When NF<sub>3</sub> on an otherwise clean Pd(111) surface (coverage 0.95 per nm², reacted: split into NF2 (on Pd) and F (on Pd), 1 F-N bond opened) is calculated with rev-vdW-DF2 (remark: the same calculation in r2SCAN+rVV10 missed its lab check; other products may be lower), the reactive adsorption energy from the gas (negative if exothermic) is -1.52 eV.
When a loss peak (mostly the O-H stretch of OH bonded to Si) in the infrared difference spectrum (after less before, reacting groups only, field normal to the surface, 20 cm-1 line width) of the step La-O-H* + HfCl4 → La-O-HfCl3* + HCl (earlier: LaCp3 binds at O-H and loses Cp as CpH, then H2O replaces the grafted group's Cp with OH, releasing CpH (twice)) on (101) surface of α-cristobalite SiO<sub>2</sub> with 4.9 Q³ silanols/nm² (1.6 nm² per periodic cell) is calculated with r2SCAN+rVV10 (remark: not checked against measurements; other bonds also changed, which the equation doesn't show; the product may have lower forms), the infrared intensity lost (per cell, as that of one line of the same height) is 45 km/mol.
When a metal with a share of the trapped electrons at an O vacancy holding one H (charge -1; with two electrons trapped on metals) in a-In–Ga–Zn–O with cation ratio In:Ga:Zn = 1:3:6 is calculated with r²SCAN (remark: such values missed their lab check; a learned potential made the glass; some sites may ionize in a larger cell; some sites aren't minima in HSE06; some sites include a lasting rearrangement of the glass; most sites are probably less stable than at charge +1), the size of the quadrupole coupling C_Q of ⁷¹Ga (mean over 23 sites where that is Ga) is 19.7 MHz, the size of the quadrupole coupling C_Q of ⁷¹Ga (lowest of 23 sites where that is Ga) is 7.5 MHz, the size of the quadrupole coupling C_Q of ⁷¹Ga (highest of 23 sites where that is Ga) is 30.1 MHz and the scatter (1σ) of the size of the quadrupole coupling C_Q of ⁷¹Ga (over 23 sites where that is Ga) is 5.8 MHz.
When a Ga atom (neighbours O at 1.87, 1.93, 2.00, 2.00 and 2.02 Å; nearest metal Ga at 2.77 Å; 2.17 Å from the defect) at an O vacancy (charge +2; the missing O was bonded to 1 In and 2 Ga; nearest metals In at 1.8 Å, Ga at 2.2 Å, Ga at 2.5 Å, In at 3.2 Å and Ga at 3.5 Å) in a-In–Ga–Zn–O with cation ratio In:Ga:Zn = 1:4:1 is calculated with HSE06 ΔSCF on r2SCAN geometries (remark: not checked against measurements; a learned potential made the glass; includes a lasting rearrangement of the glass; without the cell's charged background, about 0.2 eV higher per unit of positive charge), the core-level Ga 2p binding-energy shift (relative to its element's mean in the defect-free film) is 0.32 eV.
When the homogeneous gas-phase ligand exchange Mo(N(CH<sub>3</sub>)<sub>2</sub>)4 + SiH<sub>2</sub>I<sub>2</sub> → Mo(N(CH<sub>3</sub>)<sub>2</sub>)3I + SiH<sub>2</sub>IN(CH<sub>3</sub>)<sub>2</sub> is calculated with ωB97X-D3(BJ), the Mo-I distance (new bond in the first product) is 2.64 Å, the Mo-I Mayer bond order (new bond in the first product) is 1.00, the Hirshfeld charge on the Mo in the first product is 0.56 e, the Si-N distance (new bond in the second product) is 1.70 Å, the Si-N Mayer bond order (new bond in the second product) is 1.20 and the Hirshfeld charge on the Si in the second product is 0.32 e.
We ran transition-state theory on RPBE//r2SCAN+rVV10 on the reaction N-H* + SiMe2Cl2 → N-SiMe2Cl* + HCl (first ligand exchange) on β-Si3N4(0001) with 6.0 NH2 and 6.0 NH per nm² (1.50 nm² cell) (remark: r2SCAN+rVV10 missed its lab check on barriers) and found that its log10 of the rate of crossing the barrier in s⁻¹ (from the gas at 1 Torr, per free site, 100 °C) is -21.0, its log10 of the rate of crossing the barrier in s⁻¹ (from the gas at 1 Torr, per free site, 200 °C) is -16.7, its log10 of the rate of crossing the barrier in s⁻¹ (from the gas at 1 Torr, per free site, 300 °C) is -13.9 and its log10 of the rate of crossing the barrier in s⁻¹ (from the gas at 1 Torr, per free site, 400 °C) is -11.9.
We ran RPBE on r2SCAN geometries on substitutional K on the Zr site in amorphous ZrB<sub>2</sub> (site average) (remark: not checked against measurements; a learned potential made the glass; only 2 sites gave a value; sites were chosen for an easy hop of the host's atom) and found that its barrier to hop into a neighbouring Zr vacancy is 0.33 eV and its activation energy of the vacancy hop relative to Zr's own (barrier difference less binding) is -1.83 eV.
We ran PBE0-D3(BJ)/SMD//B3LYP-D4 on the wet-chemical oxidation of the silicon–tin bond in SiH<sub>3</sub>–SnH<sub>3</sub> (SiGeSn cluster model) by aqueous peracetic acid (3 further explicit waters, etchant at 1 mol/L, a second alternative to the lowest path found, multistep oxidation) (remark: this method missed its lab check; rough, as a constrained structure stands in for a saddle) and found that its Gibbs energy barrier at 25 °C (largest rise from the reactants or any minimum reached first) is 103.4 kJ/mol.
We ran RPBE on rescaled r2SCAN geometries on a self-supporting film (orientation (0001), thickness 2.99 nm) of ruthenium metal (Ru) (space group P6<sub>3</sub>/mmc, #194) (14 atomic layers thick, top surface covered by an ordered fluorine overlayer at 7.9 atoms nm⁻², T = 300 K, current ∥ [11-20]) (remark: not checked against measurements) and found that its ballistic conductance per width is 52.0 G₀/nm, its ballistic conductance per cross-sectional area is 1.34 ×10¹⁵ S/m², its ratio to the bulk's ballistic conductance per area is 0.931, its ratio to the bulk's conductivity (at the same constant relaxation time) is 0.747 and its ratio to the clean film's ballistic conductance (along the same crystal direction) is 0.903.
When a bilayer of WSiGeN4 (N-Ge-N-W-N-Si-N from the bottom) on WSiGeN4 (N-Si-N-W-N-Ge-N from the bottom) in AbBcBbA BcCaCcB stacking (sites labeled bottom to top, uppercase for anions and lowercase for cations) is calculated with HSE06 on r2SCAN+rVV10 geometries (remark: not checked against measurements), the valence band maximum relative to the vacuum above (at Γ) is -5.182 eV, the share of the valence band maximum on layer 1 from the bottom is 72 %, the share of the valence band maximum on layer 2 from the bottom is 28 %, the conduction band minimum relative to the vacuum above (at K) is -3.128 eV, the share of the conduction band minimum on layer 1 from the bottom is 0.00 % and the share of the conduction band minimum on layer 2 from the bottom is 100 %.
We ran r2SCAN+rVV10 on rev-vdW-DF2 geometries on an ordered monolayer of the amine C6H7N (R-NH2 → RNH2*, R = phenyl) on pristine Ta-terminated θ-TaN (0001) surface (remark: not checked against measurements; the uncoated surface has a lower, rebuilt form; a small difference, which magnifies errors; at one density or more, a ring has leant over, and binds through its carbons) and found that its reaction energy per added molecule (on going from 3.36 to 3.84 per nm², negative if favourable) is 2.4 eV and its reaction energy per added molecule (on going from 3.84 to 4.48 per nm², negative if favourable) is -2.0 eV.
We ran B2GP-PLYP-D3(BJ)//ωB97X-D3(BJ) on the ionizing electron–Fe(CO)<sub>3</sub>(PF<sub>3</sub>) collision producing Fe(CO)<sub>2</sub>(PF<sub>3</sub>) + CO⁺ + 2e in the gas phase (remark: not checked against measurements; the double hybrid and the other functionals disagree; a ground state's spin is unsure; spin-contaminated) and found that its thermochemical threshold energy at 0 K is 16.68 eV.
We ran binary-encounter-Bethe (BEB) theory on G0W0 levels//ωB97X-D3(BJ) on gaseous HfH2Cl2 (name: dichlorodihydridohafnium) (remark: not checked against measurements) and found that its total electron-impact ionization cross section at 100 eV is 11.3 Å², its total electron-impact ionization cross section at 200 eV is 8.69 Å², its total electron-impact ionization cross section at 500 eV is 4.98 Å² and its total electron-impact ionization cross section at 1000 eV is 2.99 Å².
When a Zn atom (bonded to 4 O; 1.94 Å from the defect) at an O vacancy (charge +2; the missing O was bonded to 1 In and 2 Zn; nearest metals Zn at 1.9 Å, Zn at 2.2 Å, Zn at 2.6 Å, In at 3.0 Å and In at 3.4 Å) in a-In–Ga–Zn–O with cation ratio In:Ga:Zn = 1:1:4 is calculated with HSE06 on r2SCAN geometries (remark: such values missed their lab check; a learned potential made the glass), the quadrupole coupling C_Q of ⁶⁷Zn is 44.7 MHz.
We ran LAK on r2SCAN geometries on a Zn atom (bonded to 4 O at 1.90 to 2.03 Å) in amorphous In-Zn oxide (In:Zn = 1:2) (defect-free, quenched sample 6) (remark: such values missed their lab check; a learned potential made the glass) and found that its quadrupole coupling C_Q of ⁶⁷Zn is 20.1 MHz.
When the wet-chemical step in which aqueous HF<sub>2</sub>⁻ breaks the Si-Cl bond on post-halogen-etch silicon (modeled as the cluster Si(SiH<sub>3</sub>)<sub>3</sub>-Cl) (explicit solvation by 3 further H2O, 1 mol dm⁻³ etchant, by an associative mechanism) is calculated with ωB97M-V/C-PCM//B3LYP-D4 (remark: this method missed its lab check; no saddle was found, so a constrained structure stands in for it), the Gibbs energy of the second transition state relative to the separated reactants (Si-Cl breaks, 25 °C) is -15.5 kJ/mol.